Computed values

Crystal  Space group  System  Method  Result
Sn3Se2S2  C2/m  -  r2SCAN+rVV10  K/G 2.58; longitudinal sound velocity vL 2.66 km/s; S-wave velocity VS 1.34 km/s; mean sound speed 1.50 km/s; Debye temperature 148 K; theoretical minimum κL 0.32 W/(m·K)
hexagonal In₂Ta₃Se₆  P-6m2  -  r2SCAN+rVV10  bare intraband plasma frequency ħω_p 1.88 eV; smallest eigenvalue of the unscreened plasma frequency tensor 1.29 eV; ħω of the lowest plasmon 19.86 eV; total solar absorptance of an opaque surface 60 %; fraction of daylight transmitted by a 10-nm-thick film 38 %; energy width ΔE of the hyperbolic window 0.00 eV
monoclinic La₂CoCu₂  C2/m  -  r²SCAN  volume 22.2 Å3/atom
orthorhombic Mg₅Pt  Pmma  -  r²SCAN  volume 21.4 Å3/atom
SrPtGa2  Cmcm  -  r²SCAN  Im ε_inter at ħω = 3 eV 8.9; Im ε_inter at ħω = 5 eV 5.5
Nb3SnB2  P63/mmc  -  r²SCAN  number of electrons in occupied 2p states per B atom 2.4; occupied B 2p band centre relative to EF -2.96 eV
orthorhombic Sr₂ThH₈  Immm  -  r²SCAN  non-SOC r2SCAN band gap 2.11 eV
monoclinic Mn(BF₄)F  C2/c  -  r2SCAN+U  bulk modulus B 25 GPa
orthorhombic YMg₇Ni₅  Imm2  -  r²SCAN  bare plasma frequency ωpl 3.60 eV; Fermi-surface rms average of vF 4.06 ×10⁵ m/s; λ × ρ0 16.6 ×10⁻¹⁶ Ω m²; smallest intraband plasma frequency 2.85 eV; maximum plasma frequency 4.25 eV; resistivity × MFP along the best axis 12.9 ×10⁻¹⁶ Ω m²
Ni9SiSb2  P4/mmm  121Sb Mössbauer spectrum  r²SCAN  Sb IS vs. InSb 2.94 mm/s; antimony nuclear quadrupole coupling e²Qq -1.19 mm/s; electric field gradient Vzz at Sb 2.71 ×10²¹ V/m²; asymmetry parameter of the electric field gradient at Sb 0.00
tetragonal CoCrWO₆  P4₂nm  -  r2SCAN+U  Weiss temperature -14 K
monoclinic Ra₃UO₆  P2₁/c  -  r²SCAN  calculated minimum direct band gap 2.37 eV; calculated Eg (with SOC) 1.87 eV
margarosanite (Ca₂PbSi₃O₉)  -  -  r2SCAN shifted to the HSE06 gap with spin–orbit coupling  refractive index n (λ → ∞) 1.77; clamped-ion dielectric permittivity ε(∞) 3.14; optical constant n at 589 nm 1.80; long-wavelength birefringence 0.028; birefringence at 589 nm 0.030; Abbe number 41
rhombohedral Ra₂AsBr  R-3m  -  r2SCAN+rVV10  formation enthalpy -1.76 eV/atom
orthorhombic ZrPd₆Al₅  Cmmm  -  r²SCAN  real relative permittivity (n² − k²) at 633 nm -4.7; ε″(633 nm) 19
rhombohedral CsAlSbH  R3m  -  r2SCAN+rVV10  electron effective mass in the ab plane 0.31 mₑ; effective mass of electrons along the crystallographic c axis 1.8 mₑ
KCmSe2  R-3m  -  r2SCAN+rVV10  M_tot 0.00 μB per formula unit
Sr2CuO2I2  I4/mmm  -  r2SCAN+U+rVV10  average QTAIM atomic volume of Sr 17.1 Å3; average QTAIM atomic volume of Cu 10.9 Å3; average QTAIM atomic volume of O 13.0 Å3; average QTAIM atomic volume of I 44.6 Å3
orthorhombic Y₃InS  Cmcm  -  r2SCAN+rVV10  total magnetic moment per atom 0.00 Bohr magnetons per atom
orthorhombic Ta₂Mn₂₁C₆  Fmm2  -  r²SCAN  density of states at the Fermi level with spin-orbit coupling 0.50 per eV per atom; E_coh with spin-orbit coupling 4.44 eV/atom
monoclinic La₆N₅F  C2/m  -  r²SCAN  elastic constant C46 7.6 GPa
CaVAs2O7  P21/c  -  r2SCAN+U  conduction-band effective mass 15.00 mₑ
rhombohedral SnPo  R3m  -  r2SCAN+rVV10 shifted to the HSE06 gap  calculated absorption onset relative to the band gap 0.03 eV; lowest photon energy with direct absorption coefficient α_dir ≥ 10 μm⁻¹ 0.59 eV; optical absorption coefficient for vertical transitions at a wavelength of 589 nm 120 per μm; maximum theoretical PV efficiency for a 0.5-micrometer-thick absorber (direct absorption only) 1.2 %
tetragonal ordered Y₃In₀.₅Al₀.₅  P4/mmm  -  r²SCAN  formation enthalpy -0.26 eV/atom